| compound | symmetry | system | measured | theory | remark | result |
|---|---|---|---|---|---|---|
| pristine Mo(110) | - | reaction Ru(EtCp)2 → Ru(EtCp)* + EtCp* (Ru(EtCp)2 = bis(ethylcyclopentadienyl)ruthenium), A = 1.12 nm², P = 10 Pa | - | transition-state theory on r2SCAN+rVV10 | this method missed its lab check on sticking probabilities; a higher saddle may lie on the way; crowded by its periodic images; the adsorbed molecule has a nearly broken bond; with estimated vibrations | log10 of net reaction events per site per second at 150 °C, disregarding competing reactions 2.4; log10 of net reaction events per site per second at 250 °C, disregarding competing reactions 4.0; log10 of net reaction events per site per second at 350 °C, disregarding competing reactions 4.1; log10 of net reaction events per site per second at 450 °C, disregarding competing reactions 4.1 |
| α-cristobalite SiO2(101) with 4.9 single silanols per nm² | - | band of the rock of NH2 bonded to Hf (one mode per cell) at the reacting site after the step O-HfCl3* + NH3 → O-HfCl2(NH2)* + HCl (earlier: HfCl4 binds at O-H and loses Cl as HCl), 1.6 nm² cell | - | r2SCAN+rVV10 | the product may have lower forms | contrib. of named motion to band 75 % |
| Langmuir–Hinshelwood step cyclo[C(CHCH2)CHCHCHCHCH](a) + O(a) → cyclo[C(CHCH)CHCHCHCHCH](a) + OH(a) over Ru(10-15) | - | - | - | harmonic transition-state theory on RPBE//rev-vdW-DF2 | - | common logarithm of the rate constant of the forward reaction in s⁻¹ per site, at 200 °C and unit coverages -6.0; common logarithm of the rate constant of the forward reaction in s⁻¹ per site, at 300 °C and unit coverages -2.8; common logarithm of the rate constant of the forward reaction in s⁻¹ per site, at 400 °C and unit coverages -0.5; log10(k_rev/s⁻¹) at 300 °C, per site at unit coverages 1.1 |
| gaseous SnMe3(dmae) | - | name: (2-dimethylaminoethoxo)trimethyltin | - | ωB97X-D3(BJ) | - | largest angle subtended at Sn by C and N 166 °; smallest C–Sn–O bond angle 97 °; largest angle subtended at Sn by C and O 112 °; N-Sn-O bond angle 69 ° |
| TiZrPb2O6 | R3m | gallium replacing titanium | - | r2SCAN | this charge state isn't settled | net atomic charge of Ga from Bader analysis, defect charge state +3 2.01 e; net atomic charge of Ga from Bader analysis, defect charge state -1 2.02 e |
| gaseous LuF3 | - | - | - | PBE0-D3(BJ) | - | μ 0.55 D; highest occupied molecular orbital (HOMO) energy -10.67 eV; calculated H-L gap 8.07 eV; ZPE 12.2 kJ mol⁻¹; absolute entropy at 298 K (standard state) 322 J/(mol K); calculated harmonic wavenumber of the strongest IR absorption band 576 cm^-1 |
| monoclinic HfO2 | P21/c | C on O's site, on the O site with 3 Hf neighbours at a mean 2.08 Å, net spin 1 μB at charge +3 and 0 μB at charge +2 | - | HISS | it has rearranged away from the named sites; one charge is never the lowest (negative U); the spin is unsure; this method missed its lab check | charge-state transition level (3+/2+) referenced to the VBM 3.60 eV; charge-state transition level (3+/2+) under the CBM 2.97 eV |
| homogeneous gas reaction WO2Cl2 + SiH2 → WO2(SiH2Cl)Cl (bond insertion) | - | - | - | ωB97X-D3(BJ) | - | entropy of reaction at 298 K and 1 bar -140.2 J/(mol K); change in zero-point energy on reaction 15.5 kJ mol⁻¹ |
| 4H-SiC | P63mc | P on Si's site next to interstitial C, 4H polytype, charge +1, spin 1, on the hexagonal site of Si, about Cs symmetry, nucleus: C with 4 Si at 1.85 to 1.89 Å, 2.73 Å from the atom with the most spin, mean of 2 alike | - | DD-PBE0 on HSE06 geometries | - | isotropic HFCC for ¹³C 15.3 MHz; ¹³C anisotropic hyperfine parameter b (A∥ = a + 2b) 2.01 MHz; Voronoi spin population of the atom 0.039 electrons |
| polar o-Hf0.5Zr0.5O2 (Pca2_1) with a cation sublattice that is 6.25% W and 3.12% vacant, the vacancies compensating the W | - | at zero stress, single quasirandom Zr15Hf14W2O64 supercell without domain walls, tensor axes: 1 long axis, 3 along P (P = 0 in fluorite) | - | r2SCAN+rVV10 | - | piezoelectric tensor component e33 at fixed internal coordinates 0.59 C/m2; ionic contribution to the piezoelectric coefficient e33 -2.30 C/m2; clamped-ion elastic constant C33 432 GPa |
| breaking of the Si-O bond in a cluster model of SiO2, SiF3-OSi(OH)3, on reaction with H3PO4 in the aqueous phase | - | 3 additional explicit H₂O, etchant at 1 mol L⁻¹, associative reaction path | - | LC-ωPBE-D3(BJ)/SMD//B3LYP-D4 | this method missed its lab check | Gibbs free energy of the fourth transition state (H transfer) relative to the separated reactants at 25 °C 37.0 kJ mol⁻¹; Gibbs free energy of the fourth intermediate (adduct) relative to the separated reactants at 25 °C 35.0 kJ mol⁻¹; Gibbs energy change from the separated reactants to the fifth transition state (Si–O bond rupture) at 25 °C 41.8 kJ mol⁻¹; Gibbs free energy of the product complex relative to the separated reactants at 25 °C 11.8 kJ mol⁻¹ |
| H-passivated Si(100)-2×1 with each dimer atom bonded to one H | - | reaction Si-H* + EtOH → Si-OEt* + H2 (EtOH = ethanol), in-plane cell area 1.18 nm² | - | rev-vdW-DF2//r2SCAN+rVV10 | not checked against measurements | reaction energy to the adsorbed products, relative to the separated reactants -0.87 eV; reaction energy between isolated reactants and isolated products -0.81 eV; byproduct desorption energy, E_des 0.06 eV |
| Mo3BaSe3 | P6_3/m | - | a = 9.07, c = 4.31 Å | r2SCAN | - | a-axis length 9.036 Å; unit-cell parameter c 4.498 Å |
| hydroxylated anatase TiO2(001) surface with a terminal OH density of 4.7 nm⁻² | - | reaction O-H* + ZnEt2 → O-ZnEt* + C2H6 (first ligand exchange), in-plane supercell area 1.28 nm² | - | r2SCAN+rVV10 | - | R(H-C) in the transition-state geometry, new bond 1.52 Å; R(Zn-O) in the transition-state geometry, new bond 2.89 Å; transition-state interatomic distance of the O–H bond broken in the reaction 1.16 Å; transition-state interatomic distance of the Zn–C bond broken in the reaction 2.06 Å; lower bound on the size of the imaginary frequency along the reaction coordinate at the TS 793 cm^-1 |
| am-InGaZnO4 | - | In atom (bonded to 5 O; 3.66 Å from the defect) at an O vacancy holding one H (charge +1; as H on metal; the missing O was bonded to 1 In, 2 Ga and 1 Zn; nearest metals Ga at 1.8 Å, Zn at 2.1 Å, In at 2.3 Å, Ga at 2.3 Å and Ga at 3.4 Å) | - | r2SCAN | not checked against measurements; a learned potential made the glass; without the cell's charged background, about 0.2 eV higher per unit of positive charge; with the core hole its sign may differ | ΔE_B(In 1s, initial state) with respect to the pristine-film In average -0.26 eV; initial-state ΔBE(In 1s) vs. the same atom without the defect -0.11 eV |
| gas-phase reaction AlBrI2 → AlBrI + I | - | - | - | ωB97M-V//PBE0-D3(BJ) | not checked against measurements | heat of reaction, ΔH, at 298 K 318.1 kJ mol⁻¹ |
| Br in place of one Si atom 6.1 Å below the Si-terminated CoSi2(111) surface | - | - | - | r2SCAN+rVV10 on rescaled rev-vdW-DF2 geometries | the same calculation in rev-vdW-DF2 missed its lab check on pure metals; the thin clean slab is slightly more stable with its upper planes slid | E_f(Br_Si) vs. HBr(g) − 0.5 H2(g) and solid Si 3.70 eV |
| a-In–Ga–Zn–O with cation ratio In:Ga:Zn = 2:1:1 | - | O atom (neighbours Ga at 1.94 Å (which has 5 O), Zn at 1.98 Å (4 O), In at 2.29 Å (5 O), In at 2.33 Å (5 O); 2.51 Å from the defect) at an O vacancy holding one H (charge +1; as H on metal; the missing O was bonded to 1 In, 1 Ga and 1 Zn; nearest metals Ga at 1.7 Å, Zn at 2.1 Å, In at 2.1 Å, In at 3.6 Å and In at 3.8 Å) | - | HSE06 ΔSCF on r2SCAN geometries | not checked against measurements; a learned potential made the glass; without the cell's charged background, about 0.2 eV higher per unit of positive charge | O 1s core-level shift (CLS) from the mean O binding energy in the pristine film -0.08 eV |
| cubic Y2O3 | Ia-3 | interstitial O, charge +1, spin 1/2, about C1 symmetry, nucleus: O with 4 Y at 2.25 to 2.32 Å, 2.75 Å from the atom with the most spin | - | HSE06 | - | smallest-magnitude principal value of the ¹⁷O hyperfine tensor 2.34 MHz; ¹⁷O A-tensor eigenvalue of intermediate magnitude 2.72 MHz; ¹⁷O A-tensor eigenvalue of largest magnitude -8.38 MHz; core-polarization contribution to the ¹⁷O isotropic hyperfine coupling constant 2.85 MHz |
| a-In–Ga–Zn–O with cation ratio In:Ga:Zn = 2:1:3 | - | O atom (bonded to 4 In; 3.50 Å from the defect) at interstitial H (charge -1; as a hydroxyl; nearest metals Zn at 2.4 Å, Ga at 2.5 Å, In at 2.7 Å, In at 2.7 Å and In at 2.7 Å) | - | r2SCAN | not checked against measurements; a learned potential made the glass; metals trap two of the electrons, and in HSE06 such forms are almost never as stable as charge +1; includes a lasting rearrangement of the glass; without the cell's charged background, about 0.2 eV higher per unit of positive charge; with the core hole its sign may differ | ΔE_B(O 1s, initial state) with respect to the pristine-film O average 0.43 eV; initial-state ΔBE(O 1s) vs. the same atom without the defect 0.36 eV |
| freestanding ZrO2 membrane with (001) faces and 6 cation layers, derived from the tetragonal P42/nmc polymorph | - | Miller indices referred to a 3.6 × 3.6 × 5.2 Å cell, 3 H2O adsorbed per 26 Å² surface cell on each side | - | one-shot HSE06 on r2SCAN+rVV10 orbitals and geometries | not checked against measurements; the film left that phase as it relaxed, and what it became depends on the search; some molecules are loosely bound and turn easily; sensitive to the arrangement of H; the k-mesh can miss a band edge | IP (surface with the higher vacuum level) 6.35 eV; E_vac − E_VBM at the surface with the lower E_vac 6.15 eV; E_EA on the high-vacuum-level side of the film 0.79 eV; electron affinity of the surface with the lower vacuum level 0.59 eV; calculated VBM–CBM gap (counting any surface states) 5.57 eV |
| N at the Σ5 (310)[001] symmetric tilt grain boundary in fcc Rh | - | one solute atom per 0.91 nm² | - | r2SCAN | this method missed its lab check | solute binding energy at the most stable site relative to an interstitial site in bulk Rh, negative if bound -1.34 eV |
| ZrN | Fm-3m | Si migration by the vacancy mechanism, on N's site, paired with a vacancy of N | - | PBEsol on r2SCAN geometries | not checked against measurements; activation energies built on it missed their lab check | 3D migration barrier 3.46 eV; highest saddle-point energy for solute jumps, relative to the most stable solute–vacancy pair 3.37 eV |
| amorphous Al2O3 with 7.2×10¹⁴ OH/cm² | - | reaction C2H5O* + H* → EtOH at a full inhibitor layer of ethanol (bound by EtOH + OH* → C2H5O* + H2O; 5.4 per nm²), in-plane cell area 1.11 nm² | - | r2SCAN+rVV10 | this method missed its lab check on layers' densities and losses; one patch of a glass that a learned potential made; the slab has a lower form | ΔE‡ 0.31 eV; ΔE_rxn to the adsorbed products 0.05 eV; overall reaction energy to the desorbed, non-interacting products 0.92 eV; byproduct desorption energy, E_des 0.87 eV |